First-principles data

We ran PET-OMat-S (machine-learned potential) on MgIrSn2 in Cmcm and found that its bulk modulus is 92 GPa.
When InB₂P₂Sb in P3m1 is calculated with DFT-r2SCAN, the formation enthalpy is 0.2 eV/atom.